When a surface Co atom (bonded to 7 Si, and to Cl of the adsorbate; 0.5 Å below the adsorbate-free surface's top heavy atom) beside reacted InCl3 (split into Cl2In (on Co and Si) and Cl (on Co and Si)) on adsorbate-free CoSi2(111) cut to expose an intact Si-Co-Si sandwich layer (coverage 0.91 per nm²) is calculated with r²SCAN+rVV10 (remark: other products may be lower), the shortest Co-Si bond distance is 2.28 Å, the maximum Co–Si bond length is 2.37 Å and the bond length between surface Co and adsorbate Cl is 2.40 Å.